DFT results

1. reaction Mo(acac)3* → Mo(acac)2* + acac* on Mo(110) predosed with 8.0 CO per nm², 1.75 nm² cell, acac: acetylacetonate: RPBE//rev-vdW-DF2 (remark: a lower path may have been missed; any barrier to entering the layer is left out) energy of the transition state relative to the gas-phase reactant 3.26 eV
2. the reaction Ru(hfac)2(CO)2* → Ru(hfac)(CO)2* + hfac* on Ru(0001) precovered with 0.6 hfac per nm², 1.59 nm² cell, hfac: hexafluoroacetylacetonate: optB88-vdW//rev-vdW-DF2 (remark: the same calculation in rev-vdW-DF2 missed its lab check on clean surfaces' barriers; any barrier to entering the layer is left out; DFT didn't follow the whole path) energy of the transition state relative to the gas-phase reactant -2.39 eV
3. the reaction Ir(acac)(CO)2* → Ir(CH3C(O)CC(CH3)O)(CO)2* + H* on Ir(211) precovered with 7.7 NH per nm², 1.82 nm² cell, acac: acetylacetonate: RPBE//rev-vdW-DF2 (remark: the barrier may be far too high, as the path may not begin at the reactant's lowest pose) energy of the transition state relative to the gas-phase reactant 1.61 eV, energy of the transition state less that on the clean surface, both relative to the gas 2.65 eV
4. reaction Rh(MeCp)(chd)* → Rh(MeCp)* + chd* on Rh(211) precovered with 7.9 O per nm², 1.78 nm² cell, chd: 1,3-cyclohexadiene: rev-vdW-DF2 (remark: this method missed its lab check on clean surfaces' barriers; the barrier may be too high, as the path starts above the reactants' lowest state; the surface itself rearranges; the layer rearranges into a higher form than its reference, and a lower one may exist) energy of the transition state relative to the gas-phase reactant -0.26 eV